At the r²SCAN+rVV10 level, P4/nmm BiOI(001) on Pm-3m SrTiO3(100) shows a work of separation of 0.396 J m⁻², a minimum distance across the interface d_min of 3.18 Å and an interface dipole of -0.795 eV.
At the r²SCAN+rVV10 level, the hexagonal Zr(10-10)/monoclinic HfO2(10-1) interface (remark: this method failed a lab check: work of separation) shows a work of separation of 2.80 J m⁻².
At the r²SCAN+rVV10 level, the cubic Mo3Si(100)/rhombohedral MgCN2(01-12) interface (remark: this method failed a lab check: work of separation) shows a work of separation of 1.17 J m⁻².
At the r²SCAN+rVV10 level, the tetragonal BiOI(001)/hexagonal MoSe2(0001) interface shows a work of separation of 0.265 J m⁻², a minimum distance across the interface d_min of 3.83 Å and an interface dipole of -0.0303 eV.
At the r²SCAN+rVV10 level, the hexagonal Mg(0001)/cubic LaP(100) interface (remark: this method failed a lab check: work of separation) shows a work of separation of 0.915 J m⁻².
At the r²SCAN+rVV10 level, the rhombohedral LiPb(11-20)/cubic KZnF3(110) interface, fit 2 (remark: this method failed a lab check: work of separation) shows a work of separation of 0.689 J m⁻².
At the r²SCAN+rVV10 level, the fcc Pt(100)/rhombohedral Ga3PO7(11-20) interface (remark: this method failed a lab check: work of separation) shows a work of separation of 1.86 J m⁻².
At the r²SCAN+rVV10 level, the hexagonal Al5C3N(0001)/hexagonal BN(0001) interface shows a work of separation of 0.373 J m⁻², a minimum distance across the interface d_min of 3.41 Å and an interface dipole of 0.355 eV.
According to r²SCAN+rVV10, the tetragonal Ti4O5(101)/monoclinic LuTaO4(010) interface (remark: this method failed a lab check: work of separation) has a work of separation of 2.73 J m⁻².
At the r²SCAN+rVV10 level, Im-3m Na(100) on P63/mmc AuSn(10-11) shows a work of separation of 1.48 J m⁻², a minimum distance across the interface d_min of 2.92 Å and a CPD of -1.92 eV.
According to r²SCAN+rVV10, the rhombohedral Bi3Se4(0001)/orthorhombic YSi(010) interface has a work of separation of 1.85 J m⁻², a minimum distance across the interface d_min of 2.88 Å and a CPD of 2.25 eV.
At the r²SCAN+rVV10 level, the orthorhombic SrGd2O4(001)/cubic BaSnO3(110) interface shows a work of separation of 1.78 J m⁻², a minimum distance across the interface d_min of 2.03 Å and an interface dipole of -0.450 eV.